First-principles data

Crystal & System & Method & Remark & 0/-1 trap level above the valence band edge of amorphous La$_2$O$_3$ [eV] \\
\hline
interstitial H near the interface of amorphous La2O3 on amorphous SiO2 & 2.8 Å into the amorphous La2O3 from interface 1, bonded to 1 La + 1 O at charge +1, bonded to 4 La at charge -1 & r²SCAN & one site in one model; a metastable level in HSE06; the H stays a proton, with its electrons on the stack's own atoms; not converged with the cell's size; its depth differs with its charge; the same calculation in HSE06 missed its lab check & 1.51 \\